DFT results

(123) tetragonal Zr5In7Ga5Sn3 surface [I4/m, #87] by r²SCAN -> surface energy γ 0.81 J m-2